Calculated properties

clean silicon (001) surface with a 2×1 reconstruction, reaction Si3H8(g) → SiH(SiH3)2* + H* (dissociative adsorption) at the two atoms of one dimer (bare Si and bare Si), A = 2.36 nm² per surface cell
functional: transition-state theory on HSE06-D3(BJ)//r2SCAN+rVV10
remark: r2SCAN+rVV10 missed its lab check on barriers
decadic logarithm of the rate per available site in 1/s, from the gas phase over the barrier, at 1 Torr and 600 °C: 4.3
decadic logarithm of the rate per available site in 1/s, from the gas phase over the barrier, at 1 Torr and 800 °C: 3.7
decadic logarithm of the rate per available site in 1/s, from the gas phase over the barrier, at 1 Torr and 1000 °C: 3.3
lg(k/s⁻¹), adsorbed state → TS, at 400 °C: 9.9
lg(k/s⁻¹), adsorbed state → TS, at 600 °C: 10.5
lg(k/s⁻¹), adsorbed state → TS, at 800 °C: 10.9

the reaction C2H2* → 2 CH* on Ru(10-15)
functional: harmonic transition-state theory on optB88-vdW//rev-vdW-DF2
remark: the same calculation in rev-vdW-DF2 missed its lab check on barriers
base-10 logarithm of the forward reaction rate constant in s⁻¹ at 200 °C: 2.1
base-10 logarithm of the forward reaction rate constant in s⁻¹ at 300 °C: 4.0
base-10 logarithm of the forward reaction rate constant in s⁻¹ at 400 °C: 5.4
log₁₀(k_−1/s⁻¹), reverse step, per site with θ = 1 for each reacting adsorbate, T = 300 °C: 0.9
common logarithm of the reaction probability per molecule striking the surface from the gas at 300 °C: 0.0

amorphous SiO2 surface with an OH density of 4.1 nm⁻², etch step (*O)2Si(OH)2 + H2O(g) → (*O)Si(OH)3 + *OH (H2O breaking the Si-O back bond, with a neighbouring group of the surface as the proton's relay), initial d(Si–O) = 1.60, 1.63, 1.64, 1.64 Å at one Si site, 1.45 nm² supercell
functional: rev-vdW-DF2//r2SCAN+rVV10
remark: r2SCAN+rVV10 missed its lab check on barriers; a higher saddle may lie on the way; one patch of a glass that a learned potential made; one site of one small amorphous model; the surface is metastable, as it has a lower form
activation barrier relative to the adsorbed state: 2.07 eV
apparent activation barrier relative to the separated reactants: 1.43 eV
energy barrier for the back reaction: 1.57 eV

amorphous InGaZnO4 (cooled at 3 K/ps), O vacancy (charge +1; the missing O was bonded to 2 In, 1 Ga and 1 Zn; nearest metals Zn at 1.8 Å, In at 2.0 Å, Ga at 2.1 Å, In at 3.1 Å and Ga at 3.6 Å)
functional: DFT (r2SCAN)
remark: not checked against measurements; a learned potential made the glass; it may ionize in a larger cell; this form is never the stable one in HSE06
In, Ga and H hyperfine-induced ESR width (SD of the full spectrum about its centre): 248.0 mT
rms width of the whole ESR spectrum from In, Ga and H hyperfine coupling with the dominant nucleus omitted: 17.9 mT
PR_spin (fraction of cell, ≈170 atoms): 0.060